| Compound | Space group | Case | Theory | Remark | Result |
|---|---|---|---|---|---|
| theta-Al₂O₃ | - | O vacancy defect next to H at an interstitial site, charge 0, spin 1/2, on the O site with 3 Al at a mean 1.79 Å, about Cs symmetry, nucleus: Al with 3 O at 1.76 to 1.80 Å and 1 H at 1.93 Å, with the most spin, mean of 2 alike | PBEsol on HSE06 geometries | this charge is never the stable one; the isotropic part lacks core polarization | a_iso(²⁷Al) 423 MHz; b(²⁷Al) = (A∥ − A_iso)/2 23.7 MHz |
| the gas-phase oxidative addition Ru(cod)(CO)2 + CH3CH2I → Ru(C2H5)(cod)I(CO)2 | - | cod: 1,5-cyclooctadiene | r²SCAN-D4//ωB97X-D3(BJ) | the same calculation in ωB97M-V missed its lab check on transition metals' reaction enthalpies | ΔH_rxn at 298 K -127.4 kJ mol⁻¹ |
| cubic ordered Mg₀.₇₅Cd₀.₂₅Te | P-43m, no. 215 | Pt at an interstitial site, ordered phase of the alloy | G0W0@r²SCAN + r²SCAN+rVV10 relaxation energies | a lower state may be missing; spin-orbit coupling matters here, and is left out; less sure for a partly filled d or f shell; the host's gap may be too narrow; not converged with the cell's size; not checked against measurements | (+/0) thermodynamic transition level above the valence band edge 0.95 eV |
| 3C-SiC (F-43m) at a substitutional S doping level of 7.6×10²⁰/cm³ (1.56% of Si sites) | - | neutral dopant in a -43m configuration, repeated periodically, cell clamped at the dopant-free r2SCAN lattice, SO coupling ignored | TASK on r²SCAN geometries | the same calculation in HSE06 missed its lab check; another form is close in energy, and other methods may prefer it | optical mass m_opt of the unperturbed host bands filled to the same electron concentration 0.348 m_e; unscreened intraband plasma energy ħω_p of the dopant-free host with the Fermi level rigidly shifted to the same electron density 2.45 eV |
| clean Mo(110) | - | surface Mo atom (bonded to 10 Mo, and to Cl and Al of the adsorbate; 0.1 Å above the adsorbate-free surface's top heavy atom) beside intact adsorbed AlMeCl2, areal coverage of 0.89 per square nanometer | PBEsol ΔSCF on r²SCAN+rVV10 geometries | its lab check passed, but had no case like this; at best metastable, as a reacted form is lower | Mo 3d5/2 binding energy (referenced to the Fermi level, calibrated to one measured line) 227.88 eV; XPS chemical shift of Mo 3d5/2 from the substrate component -0.02 eV |
| reaction iPr-amd* → CH3CH(CH3)NCCH3* + CH3CH(CH3)N* on Co/Si-terminated CoSi2(110) | - | iPr-amd: N,N'-diisopropylacetamidinate | optB88-vdW//rev-vdW-DF2 | the same calculation in rev-vdW-DF2 missed its lab check | barrier height from the adsorbed reactant to the transition state 0.71 eV |
| TiSi | Pnma | randomly placed N atoms on Si sites, 6.2 per 100 lattice sites, or 12% of the Si sites | PBEsol | many defects may have changed form on relaxing | Fermi-level DOS per atom 0.47 states/(eV atom) |
| diamond (C) | - | substitutional N next to substitutional Si, charge 0, spin 1/2, about Cs symmetry, nucleus: N with 2 C at 1.44 Å and 1 Si at 1.65 Å, part of the defect, 2.04 Å from the atom with the most spin | HSE06 | - | smallest-magnitude principal value of the ¹⁴N hyperfine tensor 81.4 MHz; nitrogen-14 hyperfine interaction tensor eigenvalue with the middle absolute value 81.6 MHz; largest-magnitude principal value of the ¹⁴N hyperfine tensor 112 MHz; part of the ¹⁴N hyperfine constant a_iso due to core-electron spin polarization -8.87 MHz |
| clean Ge(100)-p(2×2) with buckled dimers | - | Cl atom (in AlCl2; bonded to Al; one of 2 alike) of the adsorbed product of the step AlCl3 → AlCl2* + Cl*, areal coverage of 0.78 per square nanometer | r²SCAN on r²SCAN+rVV10 geometries | the product may have lower forms | ground-state partial charge on Cl from Bader analysis -0.80 e; Bader charge on core-ionised Cl, counting the hole's positive charge 0.00 e; change in adsorbate Bader electron population from the ground state to the core-hole state (overestimates electron transfer) 0.37; range of initial-state Cl 2p3/2 core-level shifts among like atoms (max − min) 0.31 eV |
| RhF₆ adsorbate on the RhAl(110) slab with mixed Al–Rh termination and a pre-existing adlayer of 3.0 CH₃CH(CH₂)CH₃ units per nm² | - | surface cell area 1.01 nm² | rev-vdW-DF2 | it may split as it lands | shortest adsorbate-surface Rh-Rh bond length 3.00 Å; nearest-neighbour F_ads–Al_surf distance 1.75 Å; longest Rh–F bond in the adsorbed species 2.27 Å |
| amorphous In-Ga-Zn oxide (In:Ga:Zn = 10:1:1) | - | O atom (bonded to 3 In; 3.06 Å from the defect) at an O vacancy holding one H (charge +1; as H on metal; the missing O was bonded to 2 In and 1 Ga; nearest metals Ga at 2.0 Å, In at 2.3 Å, In at 2.7 Å, Zn at 3.7 Å and Ga at 3.8 Å) | HSE06 on r²SCAN geometries | such values missed their lab check; a learned potential made the glass | ¹⁷O quadrupolar coupling constant C_Q 5.72 MHz |
| ordered Hf₀.₅Zr₀.₅O₂ | Pc, no. 7 | substitutional F on the O site next to substitutional Ti on the Hf site, polar orthorhombic phase, Hf and Zr in alternate (001) planes, charge 0, spin 1/2, on the O site with 2 Hf and 1 Zr at a mean 2.11 Å, about C1 symmetry, nucleus: Hf with 7 O at 2.02 to 2.29 Å, 3.72 Å from the atom with the most spin | HSE06 | hardly checked against measurements for such a metal; the isotropic part lacks core polarization | smallest-magnitude principal value of the ¹⁷⁷Hf hyperfine tensor -0.75 MHz; ¹⁷⁷Hf HFC principal value Aii (second largest in magnitude) -0.82 MHz; largest-magnitude principal value of the ¹⁷⁷Hf hyperfine tensor -1.11 MHz |